Computed values

[PET-OMat-S+D3(BJ) (machine-learned potential)] Na2GeN2 [C2/m]: lowest zone-center optical phonon frequency (negative if imaginary) = 104.4 cm⁻¹
[PET-MAD-S 1.6 (machine-learned potential)] Al1 As4 Ga6 P3 [Imm2]: lowest zone-center optical phonon frequency (negative if imaginary) = 50.95 cm⁻¹
[DFT-PBEsol] KSrSb [P4/nmm]: lowest zone-center optical phonon frequency (negative if imaginary) = 25.90 cm⁻¹, onset of the high-absorption region (α ≥ 10/μm) = 1.843 eV, reflectivity at 589 nm = 32.25 %, n at 589 nm = 3.475, extinction coefficient κ (λ = 589 nm) = 0.702, n at 193 nm = 1.014
[r2SCAN+D3(BJ)] C28H30O2S2 [P-1], P = 4 GPa: lowest zone-center optical phonon frequency (negative if imaginary) = 54.93 cm⁻¹
[DFT-PBEsol] La3RhS2 [I4/mmm]: lowest zone-center optical phonon frequency (negative if imaginary) = 64.13 cm⁻¹
[r2SCAN+rVV10] carbon disulphide (CS2) [P42/mnm]: lowest zone-center optical phonon frequency (negative if imaginary) = 56.71 cm⁻¹
[rVV10] C12H4F4Cl2O2 [P-1]: lowest zone-center optical phonon frequency (negative if imaginary) = 34.77 cm⁻¹
[MACE-MPA-0 (machine-learned potential)] Si5 Sn1 [C222]: lowest zone-center optical phonon frequency (negative if imaginary) = 81.10 cm⁻¹
[DFT-HSE06] Pt6 Sn1 W1 [P4/mmm]: lowest zone-center optical phonon frequency (negative if imaginary) = 54.94 cm⁻¹
[MACE-MPA-0 (machine-learned potential)] Ca1 In1 Ru1 [Pnma]: lowest zone-center optical phonon frequency (negative if imaginary) = 51.33 cm⁻¹
[DFT-HSE06] Cu1 In2 Ni2 [P3m1]: lowest zone-center optical phonon frequency (negative if imaginary) = 86.07 cm⁻¹
[DFT-r2SCAN] Hg3 S1 Te2 [Imm2]: lowest zone-center optical phonon frequency (negative if imaginary) = 17.83 cm⁻¹